First-principles data

With HSE06 ΔSCF on r2SCAN+rVV10 geometries, we obtain for a surface Hf atom (bonded to 6 O; 1.2 Å below the surface's top heavy atom; one of 4 alike) of (001)-oriented monoclinic HfO₂ after surface hydroxylation (7.6 × 10¹⁴ OH/cm² in bridging sites) (remark: its lab check passed, but had no case like this; less sure for a transition metal in a compound) a core-level Hf 4f7/2 binding-energy shift (relative to the substrate's own line) of -0.01 eV.